{"compound": "free-standing (111) slab of polar orthorhombic (Pca21) HfO2 with 3 cation layers", "system": "polar c axis, OH⁻ groups added to the positive face and H⁺ ions to the negative face, 1 of each per 45 Å² surface cell", "method": "LDA on r2SCAN+rVV10 geometries", "remark": "not checked against measurements; sensitive to the arrangement of H", "difference in vacuum energy level, positively poled face minus negatively poled face [eV]": 0.37}
{"compound": "a free-standing (111) film of 5 cation layers cut from polar orthorhombic (Pca21) ZrO2", "system": "polar axis c, at -1.5% biaxial strain, with 1 × (OH⁻ added on the positive face and H⁺ added on the negative face) per 44 Å² cell", "method": "PBEsol on r2SCAN+rVV10 geometries", "remark": "not checked against measurements; sensitive to the arrangement of H", "difference in vacuum energy level, positively poled face minus negatively poled face [eV]": 0.21}
{"compound": "free-standing (101) slab of polar orthorhombic (Pca21) Hf0.5Zr0.5O2 with 8 cation layers", "system": "c-axis polarization, alternating hafnium and zirconium planes, uptake of 2 OH⁻ per 37 Å² on the positive face and as many H⁺ on the negative face", "method": "LDA on r2SCAN+rVV10 geometries", "remark": "not checked against measurements; it may have no barrier to the lower form; sensitive to the arrangement of H; only metastable", "difference in vacuum energy level, positively poled face minus negatively poled face [eV]": 0.36}
{"compound": "freestanding AlN thin film with (0001) orientation and 6 cation layers derived from the wurtzite structure (P63mc)", "system": "(2×2) cell, Cl⁻(ads) on the + face, H⁺(ads) on the − face, 2 of each per 33 Å²", "method": "HSE06 on r2SCAN+rVV10 geometries", "remark": "not checked against measurements; sensitive to the arrangement of H", "difference in vacuum energy level, positively poled face minus negatively poled face [eV]": -1.10}